formula & symmetry & case & functional & remark & result \\
\hline
tetragonal GeO$_{2}$ & - & mercury substitutional on germanium, lowest-energy configuration for each charge state & r2SCAN & the supercell may bias an open shell's anisotropy; not checked against measurements & slope of the formation energy with tensile biaxial strain in the (001) plane (charge -1, Fermi level at the valence band top) -322 meV/%; slope of the formation energy with tensile strain under uniaxial stress along [100] (charge -1, Fermi level at the valence band top) -85 meV/% \\
monoclinic HfO$_{2}$ & P2$_{1}$/c & pair made of a niobium substitutional on hafnium and a scandium substitutional on hafnium, lowest-energy configuration for each charge state & DD-r2SCAN & the supercell may bias an open shell's anisotropy; not checked against measurements & slope of the formation energy with tensile biaxial strain in the (001) plane (charge +1, Fermi level at the valence band top) 74 meV/%; slope of the formation energy with tensile strain under uniaxial stress along [100] (charge +1, Fermi level at the valence band top) 29 meV/% \\
bixbyite In2O3 & Ia-3 & Mo on In's site next to Zn on In's site, in its lowest form at each charge & DD-r2SCAN & the supercell may bias an open shell's anisotropy; not checked against measurements & slope of the formation energy with tensile biaxial strain in the (001) plane (charge +1, Fermi level at the valence band top, minimum over orientations) 56 meV/%; slope of the formation energy with tensile biaxial strain in the (001) plane (charge +1, Fermi level at the valence band top, maximum over orientations) 85 meV/%; slope of the formation energy with tensile strain under uniaxial stress along [110] (charge +1, Fermi level at the valence band top, minimum over orientations) 9 meV/%; slope of the formation energy with tensile strain under uniaxial stress along [110] (charge +1, Fermi level at the valence band top, maximum over orientations) 42 meV/% \\
β-Si$_{3}$N$_{4}$ & P6$_{3}$/m & pair made of a magnesium substitutional on silicon and a magnesium substitutional on silicon, lowest-energy configuration for each charge state & HSE06 & the pair may not be bound; the supercell may bias an open shell's anisotropy; not checked against measurements & slope of the formation energy with tensile biaxial strain in the (001) plane (charge -3, Fermi level at the valence band top) -444 meV/%; slope of the formation energy with tensile strain under uniaxial stress along [100] (charge -3, Fermi level at the valence band top, minimum over orientations) -196 meV/%; slope of the formation energy with tensile strain under uniaxial stress along [100] (charge -3, Fermi level at the valence band top, maximum over orientations) -85 meV/% \\
theta-Al$_{2}$O$_{3}$ & - & pair made of a fluorine substitutional on oxygen and a fluorine substitutional on oxygen, lowest-energy configuration for each charge state & HSE06 & the supercell may bias an open shell's anisotropy; not checked against measurements & slope of the formation energy with tensile biaxial strain in the (001) plane (charge -1, Fermi level at the valence band top) -52 meV/%; slope of the formation energy with tensile strain under uniaxial stress along [100] (charge -1, Fermi level at the valence band top) -31 meV/% \\
β-Ga2O3 & C2/m & Fe on Ga's site next to S on O's site, in its lowest form at each charge & DD-r2SCAN & the supercell may bias an open shell's anisotropy; not checked against measurements & slope of the formation energy with tensile biaxial strain in the (001) plane (charge 0) -145 meV/%; slope of the formation energy with tensile strain under uniaxial stress along [100] (charge 0) -12 meV/% \\
ordered Hf$_{0.5}$Zr$_{0.5}$O$_{2}$ & Pc & pair made of a tantalum substitutional on hafnium and an oxygen self-interstitial, ordered phase of the alloy, minimum-energy defect configuration at each q & DD-r2SCAN & the supercell may bias an open shell's anisotropy; not checked against measurements & slope of the formation energy with tensile biaxial strain in the (001) plane (charge -2, Fermi level at the valence band top) 31 meV/%; slope of the formation energy with tensile strain under uniaxial stress along [100] (charge -2, Fermi level at the valence band top) 30 meV/% \\